- ZnO(0001) (wurtzite, hydroxylated, 5.6 bridging OH/nm²), Sn atom (in I3Sn; bonded to 3 I, and to 2 O of the surface) of the adsorbed product of the step O-H* + SnI4 → O-SnI3* + HI, coverage 0.92 per nm²: r²SCAN on r²SCAN+rVV10 geometries (remark: the slab has an unscreened polarization field; the product may have lower forms; less sure, as electrons probably drifted into a level that the hole pulls down) Bader charge on core-ionised Sn, counting the hole's positive charge 1.86 e, Bader electrons gained by the adsorbate upon core-hole creation (overestimates the charge transfer) 0.39
- hafnium mononitride (HfN) in Fm-3m, cubic, vacancy-mediated tin diffusion, on N's site, paired with a vacancy of N: r²SCAN Bader charge of Sn in the lowest-energy configuration -1.46 e, magnetic moment of Sn in the lowest-energy state 0 Bohr magnetons, relaxation volume Ω_rel of the lowest-energy state 22.0 Å³, shortest Sn–Hf interatomic distance in the most stable configuration 2.52 angstrom, shortest Sn–N interatomic distance in the most stable configuration 3.19 angstrom